PBEsol on rescaled r²SCAN geometries run on TaN [P-6m2], free-standing 0.44 nm diameter [0001] nanowire, 4 atoms per repeat, as Ta2N2 finished: highest atom-resolved magnetic moment = 0.39 Bohr magnetons, lowest site magnetic moment (largest moment taken as positive) = -0.09 Bohr magnetons, sum of local magnetic moments per 4-atom cell = 0.30 Bohr magnetons
r²SCAN run on Ru [P63/mmc], free-standing 0.23 nm thick (10-10) film, 2 atomic layers, both faces Ru-terminated and cut 0.78 Å above the next layer (remark: the relaxation wasn't fully converged; magnetic here, unlike the bulk, perhaps spuriously) finished: highest atom-resolved magnetic moment = 1.20 Bohr magnetons, sum of local magnetic moments per 2-atom cell = 2.40 Bohr magnetons
PBEsol on rescaled r²SCAN geometries run on Os [P6₃/mmc, #194], substrate-free layer, 0.41 nm thick, parallel to the (112̄0) plane, 3 atomic layers (remark: functionals differ widely on its moments) finished: highest atom-resolved magnetic moment = 0.00 Bohr magnetons
PBEsol on rescaled r²SCAN geometries run on Nb [Im3̄m, #229], unsupported Ø 0.75 nm nanowire with [111] axial orientation, made, 7 atoms per repeat finished: highest atom-resolved magnetic moment = 0.14 Bohr magnetons, lowest site magnetic moment (largest moment taken as positive) = -0.03 Bohr magnetons, sum of local magnetic moments per 7-atom cell = 0.81 Bohr magnetons